Task: estimate the r2SCAN result for Lu2PoO2 (#139).
Answer: V/N 18.7 Å³/atom

Q: What does r²SCAN+U give for TiTaO4 (Pc)?
A: The V/N is 11.3 Å³/atom.

Task: estimate the r2SCAN result for LaPd2Sn2 (#129).
Answer: V/N 22.8 Å³/atom

Q: What does r²SCAN+U give for ZnMnSiO5 (#2)?
A: The V/N is 10.3 Å³/atom.

Task: estimate the r2SCAN result for Ca7Rh2Au2 (#44).
Answer: V/N 26.5 Å³/atom

Task: estimate the r2SCAN result for PrCuPb (#194).
Answer: V/N 24.9 Å³/atom

Task: estimate the r2SCAN result for calcium nitride fluoride (#227).
Answer: V/N 15.3 Å³/atom

Q: What does r2SCAN give for HfRuIrZn (#216)?
A: The V/N is 15.3 Å³/atom.

Task: estimate the r2SCAN result for Sr2Ni5Cu5 (#47).
Answer: V/N 14.7 Å³/atom

Task: estimate the r2SCAN result for YCuAu4Ga2 (R-3m).
Answer: V/N 18.1 Å³/atom

Q: What does r2SCAN give for La2Ni3Sn5 (#72)?
A: The V/N is 21.7 Å³/atom.

Q: What does r²SCAN+rVV10 give for Y8Ge3Te5 (#166)?
A: The V/N is 27.8 Å³/atom.